Simulation summary

FeO2F6 [P-1, #2]
functional: r2SCAN+rVV10
crystallographic density D_x: 3.15 g/cm3
energy above the lowest-energy combination of other phases: -127 meV atom⁻¹
cohesive energy (E_coh): 3.19 eV/atom